We ran r2SCAN on tetragonal Sn4PtRh3Ca2 (P-4m2, #115) and found that its Rh 4d PDOS per atom integrated over occupied states is 8.6, its DOS-weighted average of E − E_F over occupied Rh 4d states is -2.42 eV, its Pt 5d PDOS per atom integrated over occupied states is 9.1, its DOS-weighted average of E − E_F over occupied Pt 5d states is -3.69 eV, its Sn 5s PDOS per atom integrated over occupied states is 1.4 and its DOS-weighted average of E − E_F over occupied Sn 5s states is -7.95 eV. We ran r2SCAN+rVV10 on orthorhombic GaScBa2Te5 (Cmc2_1, #36) and found that its Ba 5p PDOS per atom integrated over occupied states is 6.0, its mean energy of the filled barium 5p states measured from the valence band edge is -13.03 eV, its Sc 3d PDOS per atom integrated over occupied states is 1.6, its mean energy of the filled scandium 3d states measured from the valence band edge is -1.89 eV, its Ga 4s PDOS per atom integrated over occupied states is 1.2 and its mean energy of the filled gallium 4s states measured from the valence band edge is -6.88 eV. We ran r2SCAN+rVV10 on C10H13BrN2O4 (P21) and found that its N 2p PDOS per atom integrated over occupied states is 2.8, its mean energy of the filled nitrogen 2p states measured from the valence band edge is -7.72 eV, its Br 4p PDOS per atom integrated over occupied states is 5.7 and its mean energy of the filled bromine 4p states measured from the valence band edge is -0.37 eV. When triclinic Ag2BaTe2Se6 (P-1, #2) is calculated with r2SCAN+rVV10, the Ag 4d PDOS per atom integrated over occupied states is 9.8, the mean energy of the filled silver 4d states measured from the valence band edge is -3.66 eV, the Ba 5p PDOS per atom integrated over occupied states is 6.0, the mean energy of the filled barium 5p states measured from the valence band edge is -12.85 eV, the Te 5s PDOS per atom integrated over occupied states is 1.9 and the mean energy of the filled tellurium 5s states measured from the valence band edge is -11.79 eV. We ran r2SCAN+U on MnSr2Ge2O7 melilite and found that its O 2p PDOS per atom integrated over occupied states is 5.1 and its mean energy of the filled oxygen 2p states measured from the valence band edge is -3.23 eV. When triclinic C15H15ClF3NO3S (P-1, #2) is calculated with r2SCAN+rVV10, the C 2p PDOS per atom integrated over occupied states is 2.6, the mean energy of the filled carbon 2p states measured from the valence band edge is -5.14 eV, the H 1s PDOS per atom integrated over occupied states is 0.6, the mean energy of the filled hydrogen 1s states measured from the valence band edge is -5.43 eV, the O 2p PDOS per atom integrated over occupied states is 4.5 and the mean energy of the filled oxygen 2p states measured from the valence band edge is -3.89 eV. When triclinic AlLaLi2H8 (P-1, #2) is calculated with r2SCAN, the H 1s PDOS per atom integrated over occupied states is 1.2 and the mean energy of the filled hydrogen 1s states measured from the valence band edge is -2.79 eV. We ran r2SCAN on orthorhombic Pb2CO6S2 (Pnma, #62) and found that its Pb 6s PDOS per atom integrated over occupied states is 1.9, its mean energy of the filled lead 6s states measured from the valence band edge is -5.99 eV, its Pb 6p PDOS per atom integrated over occupied states is 0.9, its mean energy of the filled lead 6p states measured from the valence band edge is -4.51 eV, its C 2p PDOS per atom integrated over occupied states is 1.4 and its mean energy of the filled carbon 2p states measured from the valence band edge is -6.77 eV. We ran r2SCAN+U on monoclinic Tc2CoTlO8 (C2/m, #12) and found that its Tc 4d PDOS per atom integrated over occupied states is 4.3, its DOS-weighted average of E − E_F over occupied Tc 4d states is -7.21 eV, its O 2p PDOS per atom integrated over occupied states is 4.7 and its DOS-weighted average of E − E_F over occupied O 2p states is -5.31 eV. When monoclinic NbOCl2 (C2/m, #12) is calculated with r2SCAN+rVV10, the Nb 4d PDOS per atom integrated over occupied states is 3.1, the mean energy of the filled niobium 4d states measured from the valence band edge is -3.46 eV, the O 2p PDOS per atom integrated over occupied states is 4.8, the mean energy of the filled oxygen 2p states measured from the valence band edge is -3.79 eV, the Cl 3p PDOS per atom integrated over occupied states is 5.3 and the mean energy of the filled chlorine 3p states measured from the valence band edge is -3.51 eV. When rhombohedral Ga5Co10Mn4Cr (R-3m, #166) is calculated with r2SCAN, the Ga 4s PDOS per atom integrated over occupied states is 1.2, the DOS-weighted average of E − E_F over occupied Ga 4s states is -7.54 eV, the Ga 4p PDOS per atom integrated over occupied states is 2.7 and the DOS-weighted average of E − E_F over occupied Ga 4p states is -3.74 eV. When orthorhombic MoV2 (Fmmm, #69) is calculated with r2SCAN, the V 3d PDOS per atom integrated over occupied states is 3.9, the DOS-weighted average of E − E_F over occupied V 3d states is -1.38 eV, the Mo 4d PDOS per atom integrated over occupied states is 5.3 and the DOS-weighted average of E − E_F over occupied Mo 4d states is -2.41 eV.